Calculated properties

SiH$_{2}$I$_{2}$ on iPr-dad-precovered Co/Si-terminated CoSi(100) (0.6 iPr-dad/nm²), 1.56 nm² cell, iPr-dad: 1,4-diisopropyl-1,4-diazabutadiene; rev-vdW-DF2 (remark: an adsorbed state may be short-lived; it may split as it lands); q$_{Bader}$(ads): -0.20 e; ΔΦ (after minus before adsorption): 0.24 eV; upper end of the adsorbate's harmonic vibrational spectrum: 2094 1/cm